Simulation summary

In experiments on NbB (Cmcm), the resistivity is 64.5 μΩ cm (CrB type, 298 K). With GGA-PBEsol, we obtain for CrB-type NbB (Cmcm, orthorhombic) a bulk resistivity at room temperature of 8.9 μΩ-cm.
Calculations on otavite (CdCO3) (R-3c, rhombohedral) with r²SCAN yield a net magnetization of 0.00 Bohr magnetons per atom.